Computed values

compound; space group; case; theory; remark; result
NbO8TaTi2; Pm; -; PBE; doubtful; density of states within about 0.4 eV of the Fermi level 0.460 states/eV per atom
CoAl; P-6m2; (11-20) surface, 4.1 Å film; PBEsol; doubtful; spin polarisation near the Fermi level -52.13 %
Zn6S5Se; P-4m2; -; PBEsol; -; "lattice constant a 3.822 Å; lattice constant c 16.19 Å; density 4.434 g/cm³; mean distance to the nearest neighbour 2.332 Å; mean distance from S to its 4 nearest neighbours 2.325 Å"
SSeTi; P3m1; atomically thin sheet, N = 2 layers; PBEsol; doubtful; work function 5.55 eV